Calculated properties

1. C15 HfFe<sub>2</sub> [Fd-3m], transition: Curie: PBE linear response, mean field MFA Curie temperature from linear-response J<sub>ij</sub> 1189 K
2. Na<sub>2</sub>RaSiO<sub>4</sub> [P2<sub>1</sub>/m]: DFT-r2SCAN enthalpy of formation -2.6 eV atom⁻¹
3. ZrIrP [F-43m]: DFT-HSE06 theoretical bandgap 1.6 eV
4. Li<sub>2</sub>TiF<sub>4</sub> [Fd-3m]: r²SCAN+U (remark: the magnetic order is undecided) net magnetization 0.3 μ_B/atom
5. K<sub>2</sub>CaCuF<sub>6</sub> [P4/mmm]: DFT-r2SCAN average volume per atom 15 Å^3/atom
6. Sr<sub>2</sub>VH<sub>2</sub>O<sub>2</sub> [I4/mmm]: DFT-r2SCAN enthalpy of formation -1.7 eV atom⁻¹
7. ZrNi<sub>4</sub>Sn [F-43m]: DFT-r2SCAN crystallographic density D<sub>x</sub> 9.11 g/cm3, cohesive energy (E<sub>coh</sub>) 4.95 eV atom⁻¹, DOS at E<sub>F</sub> 0.826 per eV per atom
8. RuP<sub>3</sub> [P-1]: HSE06 with spin-orbit coupling HSE06+SOC band gap indirectness (E<sub>dir</sub> − E<sub>g</sub>) 0.18 eV